As measured, unstrained TiAl3 (phase not stated) has a band gap of 0 eV (metallic, no gap). At the DFT (r2SCAN) level, D022 TiAl3 (space group I4/mmm) (-1.6% uniaxial strain along [110]) shows a calculated band gap of 0.0 eV. Measurements on HfO2 (phase not stated) find a band gap of 5.6 eV (approximate, gate dielectric). At the BLYP level, rutile HfO2 shows a calculated band gap of 3.7 eV.